Calculated properties

compound	space group	theory	result
Sc4HfPd5	P4/mmm	DFT (r2SCAN)	Hf–Pd nearest-neighbor distance 2.82 Å; Sc–Pd nearest-neighbor distance 2.85 Å
U2Co3BeSi4	P-4m2	DFT (r2SCAN)	Co–Si nearest-neighbor distance 2.27 Å; Be–Si nearest-neighbor distance 2.31 Å; U–Si nearest-neighbor distance 2.98 Å
Lu2GeI2	R-3m	r2SCAN+rVV10	Lu–Ge nearest-neighbor distance 2.81 Å; Lu–I nearest-neighbor distance 3.09 Å
Y4MgRu2Zn	R-3m	DFT (r2SCAN)	Y–Zn nearest-neighbor distance 2.98 Å; Y–Ru nearest-neighbor distance 3.00 Å; Y–Mg nearest-neighbor distance 3.06 Å
Ba2NpS4	Pbam	r2SCAN+rVV10	Np–S nearest-neighbor distance 2.64 Å; Ba–S nearest-neighbor distance 3.09 Å
MgNiSn2	Cmcm	DFT (r2SCAN)	Ni–Sn nearest-neighbor distance 2.66 Å; Mg–Ni nearest-neighbor distance 2.81 Å
Ca6PtAg3	P21/m	DFT (r2SCAN)	smallest silver–silver separation d_min 2.83 Å; Ca–Pt nearest-neighbor distance 2.95 Å; Ca–Ag nearest-neighbor distance 2.98 Å; Pt–Ag nearest-neighbor distance 2.98 Å
Rb6Sn2S7	P212121	r2SCAN+rVV10	Sn–S nearest-neighbor distance 2.35 Å; Rb–S nearest-neighbor distance 3.19 Å
NbPd5Pt6	Immm	DFT (r2SCAN)	Pd–Pt nearest-neighbor distance 2.74 Å; Nb–Pt nearest-neighbor distance 2.75 Å; smallest palladium–palladium separation d_min 2.75 Å; smallest platinum–platinum separation d_min 2.76 Å
Li5Mn3Fe2O10	P-1	r2SCAN+U	Mn–O nearest-neighbor distance 1.89 Å; Fe–O nearest-neighbor distance 1.93 Å; Li–O nearest-neighbor distance 2.02 Å
Zr3NbSn2C2	P3m1	DFT (r2SCAN)	Nb–C nearest-neighbor distance 2.24 Å; Zr–C nearest-neighbor distance 2.30 Å; Nb–Sn nearest-neighbor distance 2.98 Å; Zr–Sn nearest-neighbor distance 3.09 Å
Ti3AsSe3	P63/m	DFT (r2SCAN)	Ti–Se nearest-neighbor distance 2.57 Å; Ti–As nearest-neighbor distance 2.59 Å
2-MnP4	-	DFT (r2SCAN)	smallest phosphorus–phosphorus separation d_min 2.18 Å; Mn–P nearest-neighbor distance 2.21 Å
CaCuZn	Pmma	DFT (r2SCAN)	Cu–Zn nearest-neighbor distance 2.45 Å; Ca–Cu nearest-neighbor distance 3.04 Å
Zr4InSbN2	P-6m2	DFT (r2SCAN)	Zr–N nearest-neighbor distance 2.27 Å; Zr–Sb nearest-neighbor distance 2.95 Å; Zr–In nearest-neighbor distance 3.14 Å
C5H14AsNO4	P21	r2SCAN+rVV10	H–O nearest-neighbor distance 1.01 Å; H–N nearest-neighbor distance 1.04 Å; C–H nearest-neighbor distance 1.09 Å; As–O nearest-neighbor distance 1.65 Å
Co2NiPt6	Fmmm	DFT (r2SCAN)	Co–Pt nearest-neighbor distance 2.59 Å; Ni–Pt nearest-neighbor distance 2.61 Å
Y4IrAu3	P4/mmm	DFT (r2SCAN)	Y–Ir nearest-neighbor distance 2.99 Å; Y–Au nearest-neighbor distance 3.07 Å
Ba(IO3)2	C2/c	DFT (r2SCAN)	I–O nearest-neighbor distance 1.81 Å; Ba–O nearest-neighbor distance 2.76 Å
La3MgZn8	R3m	DFT (r2SCAN)	smallest zinc–zinc separation d_min 2.72 Å; Mg–Zn nearest-neighbor distance 3.17 Å; La–Zn nearest-neighbor distance 3.19 Å
La3RhPt2In3	P-62m	DFT (r2SCAN)	Rh–In nearest-neighbor distance 2.78 Å; Pt–In nearest-neighbor distance 3.01 Å; La–Pt nearest-neighbor distance 3.11 Å
TiNb2Ir9	P4/mmm	DFT (r2SCAN)	Nb–Ir nearest-neighbor distance 2.73 Å; smallest iridium–iridium separation d_min 2.74 Å; Ti–Ir nearest-neighbor distance 2.74 Å
HgIr(PO4)2	C2/m	DFT (r2SCAN)	P–O nearest-neighbor distance 1.52 Å; Ir–O nearest-neighbor distance 1.98 Å; Hg–O nearest-neighbor distance 2.05 Å
La4HfN5	I4	DFT (r2SCAN)	Hf–N nearest-neighbor distance 2.04 Å; La–N nearest-neighbor distance 2.50 Å